First-principles data

| compound | case | method | remark | Q_Bader of Ru (ground state) [e] | final-state Bader charge of Ru, including the core-hole charge [e] |
|---|---|---|---|---|---|
| bare Ru(0001) | surface Ru atom (bonded to 9 Ru, and to O of the adsorbate; 0.1 Å above the adsorbate-free surface's top heavy atom; one of 3 alike) beside adsorbed atomic O, coverage 0.99 per nm² | r2SCAN on r2SCAN+rVV10 geometries | - | 0.21 | -0.09 |
| pristine RuAl (110) facet | surface Ru atom (bonded to 6 Al and 4 Ru, and to C of the adsorbate; 0.1 Å above the adsorbate-free surface's top heavy atom; one of 2 alike) beside intact adsorbed CF, adsorbate coverage of 1.00 per nm² | r2SCAN on r2SCAN+rVV10 geometries | at best metastable, as a reacted form is lower | -1.27 | -1.24 |